When a vacancy of Si next to a vacancy of Si in 4H-SiC [P63mc] (on the quasi-cubic site of Si and the quasi-cubic site of Si, net spin 2 μB at charge 0 and 3 μB at charge -1) is calculated with DD-r2SCAN (remark: the same atoms are lower as another defect; the spin is unsure; may be a broken-symmetry spin state; such barriers missed their lab check, and real ones can be far lower), the Marcus-theory energy barrier to hole capture, initial charge -1 is 1.22 eV.